| formula | case | theory | remark | result |
|---|---|---|---|---|
| aminated monoclinic HfO2(001), with 3.8 bridging NH2 and 3.8 bridging OH per nm² | O atom (in HO2; bonded to O, and to Hf of the surface) of reacted O3 (split into HO2 (with H from the slab, on Hf) and H2NO (with NH2 from the slab, with no bond to the surface)), coverage 0.95 per nm² | PBEsol ΔSCF on r²SCAN+rVV10 geometries | its lab check passed, but had no case like this; the surface is metastable, as it has a lower form; other products may be lower | core-level O 1s binding energy (from the vacuum level of the adsorbate-free surface, calibrated to one measured line) 537.18 eV; core-level O 1s binding-energy shift (relative to the substrate's own line) 2.37 eV |
| clean Pd(111) | O atom (in C5MoO5; bonded to C; O-C 1.14 Å) of reacted Mo(CO)6 (split into C5MoO5 (on Pd) and CO (on Pd)), adsorbed at an areal density of 0.95/nm² | r²SCAN ΔSCF on r²SCAN+rVV10 geometries | its lab check passed, but had no case like this; other products may be lower; a charge-transfer final state, so the main line may lie higher | core-level O 1s binding energy (from the Fermi level, calibrated to one measured line) 532.20 eV |
| monoclinic HfO2(001) slab confined between the (001) faces of two Ti3AlC electrodes | O atom (bonded to 1 Al at 1.86 Å and 2 Hf at 2.03 to 2.08 Å; 3.1 Å from the defect's centre; 2.0 Å into the monoclinic HfO2(001) from the electrode's outer plane) at Si on Ti's site (in the electrode's outer plane) in a stack | LAK ΔSCF on r²SCAN geometries | atoms' shifts narrowly missed their lab check; one small model of the interface; atoms move off their sites; the stack's own moments are left out; the oxide's binding energies are probably too high | core-level O 1s binding energy (from the Fermi level, calibrated to one measured line) 531.04 eV |
| Si(100)-(2×1), with one Cl on each dimer atom | O atom (in C4H12O4Ti; bonded to C and Ti, and to Si of the surface) of reacted Ti(OMe)4 (turned into C4H12ClO4Ti (with Cl from the slab, on Si)), coverage 0.85 per nm² | r²SCAN ΔSCF on r²SCAN+rVV10 geometries | its lab check passed, but had no case like this; other products may be lower | core-level O 1s binding energy (from the vacuum level of the adsorbate-free surface, calibrated to one measured line) 537.81 eV |
| OH-terminated amorphous SiO2 (4.1 OH nm⁻²) | O atom (in C12H28HfO4; bonded to C and Hf, and to Si of the surface) of reacted Hf(OiPr)4 (split into C9H21HfO3 (on O) and C3H7O (on Si)), adsorbed at an areal density of 0.34/nm² | PBEsol ΔSCF on r²SCAN+rVV10 geometries | its lab check passed, but had no case like this; one small patch, and a learned potential made the glass; the surface is metastable, as it has a lower form; other products may be lower | core-level O 1s binding energy (from the vacuum level of the adsorbate-free surface, calibrated to one measured line) 538.11 eV; core-level O 1s binding-energy shift (relative to the substrate's own line) -0.06 eV |
| amorphous Si2N2O slab with 1.7 NH2/nm², 3.4 OH/nm² and 3.4 NH/nm² on its surface | surface O atom (bonded to H and Si, and to Hf of the adsorbate; donating an H bond to O; 1.1 Å below the adsorbate-free surface's top heavy atom) beside intact adsorbed Hf(NMe2)4, adsorbed at an areal density of 0.85/nm² | r²SCAN ΔSCF on r²SCAN+rVV10 geometries | its lab check passed, but had no case like this; one small patch, and a learned potential made the glass; the surface is metastable, as it has a lower form | core-level O 1s binding energy (from the vacuum level of the adsorbate-free surface, calibrated to one measured line) 537.20 eV; core-level O 1s binding-energy shift (relative to the substrate's own line) 0.85 eV; initial-state part of the O 1s shift (relative to the substrate's own line) 0.65 eV; final-state (screening) part of the O 1s shift (relative to the substrate's own line) 0.20 eV |
| OH-terminated β-Ga2O3(010) with 5.8 terminal and 5.8 bridging hydroxyls per nm² | surface O atom (bonded to 2 Ga, and to Ga of the adsorbate; 1.8 Å below the adsorbate-free surface's top heavy atom) beside the adsorbed product of the step O-GaMe2* + O3 → O-GaMe(OOOMe)* (earlier: GaMe3 binds at O-H and loses Me as CH4), adsorbed at an areal density of 0.73/nm² | r²SCAN ΔSCF on r²SCAN+rVV10 geometries | its lab check passed, but had no case like this; the product may have lower forms | core-level O 1s binding energy (from the vacuum level of the adsorbate-free surface, calibrated to one measured line) 536.18 eV; core-level O 1s binding-energy shift (relative to the substrate's own line) 0.44 eV; initial-state part of the O 1s shift (relative to the substrate's own line) 0.37 eV; final-state (screening) part of the O 1s shift (relative to the substrate's own line) 0.07 eV |
| hydroxylated wurtzite ZnO(10-10) with 3.0 on-top OH, 3.0 μ-OH and 3.0 H2O per square nanometre | O atom (in CHO2; bonded to C; accepting 2 H bonds from O) of reacted HCOOH (split into CHO2 (on Zn) and H (on O)), adsorbed at an areal density of 0.75/nm² | r²SCAN ΔSCF on r²SCAN+rVV10 geometries | other products may be lower | core-level O 1s binding energy (from the vacuum level of the adsorbate-free surface, calibrated to one measured line) 536.63 eV; core-level O 1s binding-energy shift (relative to the substrate's own line) 1.67 eV; initial-state part of the O 1s shift (relative to the substrate's own line) 0.25 eV; final-state (screening) part of the O 1s shift (relative to the substrate's own line) 1.42 eV |
| clean monoclinic ZrO2(-111) surface | O atom (in C12H10Co2O6; bonded to C, and to Zr of the surface; O-C 1.15 Å, O-surface Zr 2.55 Å) of reacted dicobalt hexacarbonyl tert-butylacetylene (rearranged), adsorbed at an areal density of 0.75/nm² | PBEsol ΔSCF on r²SCAN+rVV10 geometries | its lab check passed, but had no case like this; other products may be lower; less sure, as electrons probably drifted into a level that the hole pulls down | core-level O 1s binding energy (from the vacuum level of the adsorbate-free surface, calibrated to one measured line) 539.33 eV; core-level O 1s binding-energy shift (relative to the substrate's own line) 3.99 eV |
| La2O3(0001) (hexagonal, hydroxylated, 10.0 OH/nm²) | surface O atom (bonded to 5 La; 3.3 Å below the adsorbate-free surface's top heavy atom) beside the adsorbed product of the step O-H* + AlMe3 → O-AlMe2* + CH4, adsorbed at an areal density of 0.83/nm² | HSE06 ΔSCF on r²SCAN+rVV10 geometries | its lab check passed, but had no case like this; one of several forms of this termination; the surface is metastable, as it has a lower form; the product may have lower forms; a little less sure, as it converged slowly | core-level O 1s binding energy (from the vacuum level of the adsorbate-free surface, calibrated to one measured line) 531.53 eV |
| hydroxylated anatase TiO2(001), with 4.7 terminal OH per nm² | O atom (in HO2; bonded to H and O, and to Ti of the surface; donating an H bond to O) of the adsorbed product of the step OH* + H2O2 → OOH* + H2O, coverage 0.78 per nm² | HSE06 ΔSCF on r²SCAN+rVV10 geometries | the real surface's full reconstruction is left out; the product may have lower forms; less sure, as electrons probably drifted into a level that the hole pulls down | core-level O 1s binding energy (from the vacuum level of the adsorbate-free surface, calibrated to one measured line) 539.30 eV; core-level O 1s binding-energy shift (relative to the substrate's own line) 3.54 eV |
| OH-terminated amorphous Ta2O5 (4.7 OH nm⁻²) | surface O atom (bonded to 2 Ta, and to Zr of the adsorbate; 1.7 Å below the adsorbate-free surface's top heavy atom) beside the adsorbed product of the step O-Zr(NMe2)3* + H2O → O-Zr(NMe2)2(OH)* + HNMe2 (earlier: Zr(NMe2)4 binds at O-H and loses NMe2 as HNMe2), adsorbed at an areal density of 0.79/nm² | PBEsol ΔSCF on r²SCAN+rVV10 geometries | its lab check passed, but had no case like this; one small patch, and a learned potential made the glass; the surface is metastable, as it has a lower form; one NMe2 had taken a further hydrogen beforehand, which the equation doesn't show; the product may have lower forms | core-level O 1s binding energy (from the vacuum level of the adsorbate-free surface, calibrated to one measured line) 535.25 eV; core-level O 1s binding-energy shift (relative to the substrate's own line) -0.09 eV |
| amorphous InGaZnO4 with 6.9 OH per nm² | surface O atom (bonded to Ga and In, and to Sn of the adsorbate; 1.2 Å below the adsorbate-free surface's top heavy atom) beside the adsorbed product of the step O-SnMe3* + H2O → O-SnMe2(OH)* + CH4 (earlier: SnMe4 binds at O-H and loses Me as CH4), coverage 0.86 per nm² | r²SCAN ΔSCF on r²SCAN+rVV10 geometries | its lab check passed, but had no case like this; one small patch, and a learned potential made the glass; the surface is metastable, as it has a lower form; the product may have lower forms | core-level O 1s binding energy (from the vacuum level of the adsorbate-free surface, calibrated to one measured line) 535.86 eV; core-level O 1s binding-energy shift (relative to the substrate's own line) 1.31 eV; initial-state part of the O 1s shift (relative to the substrate's own line) 0.98 eV; final-state (screening) part of the O 1s shift (relative to the substrate's own line) 0.33 eV |
| bare, unpassivated (10-10) GaN | O atom (bonded to C; one of 5 alike) of intact adsorbed Mo(CO)6, adsorbed at an areal density of 1.01/nm² | HSE06 ΔSCF on r²SCAN+rVV10 geometries | its lab check passed, but had no case like this | core-level O 1s binding energy (from the vacuum level of the adsorbate-free surface, calibrated to one measured line) 538.54 eV |
| clean Al(111) | O atom (bonded to C and Al, and to Al of the surface) of intact adsorbed AlMe2(OiPr), adsorbed at an areal density of 0.91/nm² | r²SCAN ΔSCF on r²SCAN+rVV10 geometries | its lab check passed, but had no case like this | core-level O 1s binding energy (from the Fermi level, calibrated to one measured line) 532.20 eV |
| bare Ge(100) slab with p(2×2) dimer buckling | O atom (bonded to O, and to Ge of the surface; one of 2 alike) of intact adsorbed O2, adsorbed at an areal density of 0.78/nm² | HSE06 ΔSCF on r²SCAN+rVV10 geometries | at best metastable, as a reacted form is lower; less sure, as electrons probably drifted into a level that the hole pulls down | core-level O 1s binding energy (from the vacuum level of the adsorbate-free surface, calibrated to one measured line) 535.65 eV |
| hydroxylated (0001) surface of α-Al2O3 with OH coverages of 5.1 nm⁻² (terminal) and 5.1 nm⁻² (bridging) | surface O atom (bonded to 3 Al; accepting an H bond from O; 2.4 Å below the adsorbate-free surface's top heavy atom) beside reacted SiMe3Cl (split into C3H9Si (on O) and Cl (on Al)), adsorbed at an areal density of 0.73/nm² | r²SCAN ΔSCF on r²SCAN+rVV10 geometries | its lab check passed, but had no case like this; other products may be lower | core-level O 1s binding energy (from the vacuum level of the adsorbate-free surface, calibrated to one measured line) 536.36 eV; core-level O 1s binding-energy shift (relative to the substrate's own line) -0.16 eV; initial-state part of the O 1s shift (relative to the substrate's own line) -0.33 eV; final-state (screening) part of the O 1s shift (relative to the substrate's own line) 0.17 eV |
| Ir(111), with a quarter layer of O in fcc hollows (2×2) | surface O atom (bonded to Ir, and to W of the adsorbate; 0.8 Å above the adsorbate-free surface's top heavy atom) beside intact adsorbed WOCl4, coverage 0.98 per nm² | r²SCAN ΔSCF on r²SCAN+rVV10 geometries | its lab check passed, but had no case like this; partly dissociated, with a bond stretched by over 18%; at best metastable, as a reacted form is lower; a bond of the surface opens | core-level O 1s binding energy (from the Fermi level, calibrated to one measured line) 529.97 eV |
| bare MgO(100) | O atom (bonded to C; O-C 1.14 Å; one of 2 alike) of intact adsorbed Mo(CO)6, coverage 0.71 per nm² | r²SCAN ΔSCF on r²SCAN+rVV10 geometries | its lab check passed, but had no case like this; a bond of the surface opens | core-level O 1s binding energy (from the vacuum level of the adsorbate-free surface, calibrated to one measured line) 537.98 eV; core-level O 1s binding-energy shift (relative to the substrate's own line) 4.11 eV; initial-state part of the O 1s shift (relative to the substrate's own line) 4.13 eV; final-state (screening) part of the O 1s shift (relative to the substrate's own line) -0.02 eV |
| half-monolayer (2×1) phase of O in triply coordinated sites on W(110) | surface O atom (bonded to 3 W, and to Ti of the adsorbate; 0.1 Å above the adsorbate-free surface's top heavy atom; one of 2 alike) beside the adsorbed product of the step Ti(NMe2)4 → Ti(NMe2)3* + NMe2*, adsorbed at an areal density of 0.88/nm² | RPBE ΔSCF on r²SCAN+rVV10 geometries | its lab check passed, but had no case like this; the product may have lower forms | core-level O 1s binding energy (from the Fermi level, calibrated to one measured line) 531.07 eV |
| bare Pt(111) | O atom (bonded to H and C) of intact adsorbed HCOOH, coverage 0.94 per nm² | PBEsol ΔSCF on r²SCAN+rVV10 geometries | - | core-level O 1s binding energy (from the Fermi level, calibrated to one measured line) 532.97 eV |
| Ru(0001)-(2×2) with 0.25 ML of O in hcp sites | O atom (bonded to C, and to Ru of the surface; one of 3 alike) of intact adsorbed Co(CO)3(NO), adsorbed at an areal density of 0.99/nm² | PBEsol ΔSCF on r²SCAN+rVV10 geometries | its lab check passed, but had no case like this | core-level O 1s binding energy (from the Fermi level, calibrated to one measured line) 531.13 eV |
| bare Si0.5Ge0.5(100) in the p(2×2) buckled-dimer reconstruction | O atom (bonded to O, and to Ge of the surface) of intact adsorbed O2, adsorbed at an areal density of 0.82/nm² | HSE06 ΔSCF on r²SCAN+rVV10 geometries | one random arrangement of the alloy; at best metastable, as a reacted form is lower; less sure, as electrons probably drifted into a level that the hole pulls down | core-level O 1s binding energy (from the vacuum level of the adsorbate-free surface, calibrated to one measured line) 536.00 eV |
| bare, unpassivated (001) surface of the C54 polymorph of TiSi2 | O atom (bonded to C, and to Ti of the surface; one of 4 alike) of intact adsorbed dicobalt hexacarbonyl tert-butylacetylene, adsorbed at an areal density of 0.64/nm² | RPBE ΔSCF on r²SCAN+rVV10 geometries | its lab check passed, but had no case like this; the thin slab distorts; the surface is metastable, as it has a lower form; partly dissociated, with a bond stretched by over 18% | core-level O 1s binding energy (from the Fermi level, calibrated to one measured line) 530.70 eV |
| bare Co(0001) | O atom (bonded to C, and to 3 Co of the surface) of intact adsorbed butanal, coverage 1.19 per nm² | RPBE ΔSCF on r²SCAN+rVV10 geometries | its lab check passed, but had no case like this | core-level O 1s binding energy (from the Fermi level, calibrated to one measured line) 531.41 eV |